Computed values

step HF* + O* → OH* + F* on the (0001) facet of Ru; optB88-vdW//rev-vdW-DF2 (remark: not checked against measurements); reaction energy at infinite separation of the adsorbed species: -0.09 eV